Task: estimate the r²SCAN result for an O atom (bonded to 2 In and 1 Zn; 3.59 Å from the defect) at an O vacancy holding one H (charge +1; as H on metal; the missing O was bonded to 2 Ga and 1 Zn; nearest metals Zn at 2.0 Å, Ga at 2.5 Å, Ga at 3.3 Å, In at 3.6 Å and In at 3.7 Å) in a-InGaZnO4 at a low density of 4.75 g/cm³ (remark: such values missed their lab check; a learned potential made the glass; includes a lasting rearrangement of the glass).
Answer: C_Q (e²qQ/h) of ¹⁷O 5.49 MHz and asymmetry parameter of the nuclear quadrupole interaction 0.57

Q: What does r²SCAN on r²SCAN+rVV10 geometries give for an N atom (in a molecule with no bond to the surface; bonded to 2 C; accepting an H bond from O) of intact adsorbed 1,2,4-triazole on a-SiO2 (4.1 OH/nm²) (coverage = 0.69/nm2) (remark: one small patch, and a learned potential made the glass; the surface is metastable, as it has a lower form)?
A: The Bader atomic charge q(N) in the electronic ground state is -1.29 e, the q_Bader(N) with the core hole (hole charge included) is -1.15 e and the change in adsorbate Bader electron population from the ground state to the core-hole state (overestimates electron transfer) is 0.11.

Q: What does transition-state theory on rev-vdW-DF2//r²SCAN+rVV10 give for the reaction HfI4 → HfI3* + I* at a full inhibitor layer of (dimethylamino)trimethylsilane (bound by SiMe3(NMe2) → SiC5H14N* + ½ H2; 1.9 per nm²) on bare Ru(0001) (1.57 nm² cell, gas at 10 Pa) (remark: not checked against measurements; from a constrained structure, not a true saddle; other bonds change too; the inhibitors move aside, over an unknown barrier; the top may be a constrained point on the way into the layer; with estimated vibrations)?
A: The base-10 logarithm of the reverse rate coefficient in s⁻¹ at 250 °C is -14.2.

Task: estimate the r²SCAN+rVV10 result for the band of the Si-Cl stretch of Cl bonded to Si (one mode per cell) at the reacting site after the step SiH3Cl(g) → SiH2Cl* + H* (at the two atoms of one dimer (bare Si and bare Si)) on clean Si(001)-(2×1) surface (cell covering 2.4 square nanometres) (remark: the product may have lower forms).
Answer: wave number (harmonic) 526 1/cm and harmonic wavenumber ν̃ of the deuterated analogue (D instead of H) 513 1/cm

Task: estimate the r²SCAN+rVV10 result for the reaction O-H* + O-HfCl3* → (O)2HfCl2* + HCl (later ligand exchange; following O-H* + HfCl4 → O-HfCl3* + HCl; the grafted Hf is bonded to two O and one OH of the surface) on hydroxylated m-HfO2(-111) with 2.3 terminal and 2.3 bridging OH groups per nm² (cell cross-section 1.31 nm² parallel to the surface).
Answer: d(H–Cl) at the TS (bond formed) 1.31 angstrom, d(O–H) at the TS (bond cleaved) 2.09 angstrom, TS bond length of the shorter of the two Hf–Cl bonds that are cleaved 2.91 angstrom, TS bond length of the longer of the two Hf–Cl bonds that are cleaved 3.17 angstrom and lower bound on the TS imaginary frequency 279 1/cm

Task: estimate the rev-vdW-DF2 result for the dissociation of adsorbed AlH3Cl into adsorbed AlH3 and Cl on Mo(110).
Answer: breaking Al-Cl bond distance at the TS 2.94 angstrom, magnitude of the imaginary vibrational wavenumber at the saddle point, slab kept rigid 109 1/cm, net Bader charge of the adsorbate at the transition state -0.66 e and change in forward activation energy on including zero-point energy -0.02 eV